DFT results

Crystal; Space group; Case; lab value; Theory; Remark; Result
KNaNiF4; Fmm2; -1% biaxial strain in the (110) plane; -; GGA-PBE; -; "largest on-site spin moment 1.582 Bohr magnetons; strain energy Es 1.041 meV atom⁻¹; average in-plane stress (tensile positive) -0.843 GPa"
rhombohedral EuPbSeTe; No. 160; -; -; r²SCAN+rVV10; -; largest on-site spin moment 6.555 Bohr magnetons
monoclinic Bi2SbNi3O9; No. 12; -; -; PBE+U; -; largest on-site spin moment 1.760 Bohr magnetons
orthorhombic Ba2YNi3O7; No. 47; -; -; r²SCAN; -; largest on-site spin moment 1.500 Bohr magnetons
monoclinic Na2CuF4; No. 14; -; -; GGA-PBEsol; -; largest on-site spin moment 0.694 Bohr magnetons
rhodochrosite (MnCO3); No. 167; spins alternating (0001) planes; MnCO3 (calcite, R-3c): ordered moment 5 μB (for Mn); PBEsol+U; -; largest on-site spin moment 4.636 Bohr magnetons
NiI2; -; sheet; -; HSE; -; largest on-site spin moment 1.499 Bohr magnetons
cubic Al2Mo; No. 225; on the lattice of Al2Cu; -; rSCAN; doubtful; largest on-site spin moment 1.185 Bohr magnetons
rhombohedral Sr3MgCoO6; No. 167; spins ferromagnetic; -; GGA-PBEsol; -; largest on-site spin moment 0.771 Bohr magnetons
NiTaP2; Pnma; -; -; GGA-PBE; -; largest on-site spin moment 0.000 Bohr magnetons
hexagonal Mn6SnBi; No. 187; -3% biaxial strain in the (11-20) plane, other dimensions held; -; GGA-PBE; -; "largest on-site spin moment 1.677 Bohr magnetons; strain energy Es 28.41 meV atom⁻¹; average in-plane stress (tensile positive) -11.77 GPa"
trigonal CsVMo2O8; No. 164; -; -; PBE+U; -; largest on-site spin moment 1.797 Bohr magnetons
orthorhombic RbZnVF6; No. 74; -; -; r²SCAN; -; largest on-site spin moment 1.860 Bohr magnetons
orthorhombic K2ZnMnF7; No. 74; -; -; r²SCAN; -; largest on-site spin moment 3.750 Bohr magnetons
hexagonal Eu2Sc2CAs2; No. 187; -; -; GGA-PBEsol; -; largest on-site spin moment 6.500 Bohr magnetons
orthorhombic TiHf2NbO8; No. 35; +3% shear strain between [001] and [100]; -; DFT-LDA; -; "largest on-site spin moment 0.374 Bohr magnetons; strain energy Es 3.241 meV atom⁻¹; shear stress σs 3.016 GPa"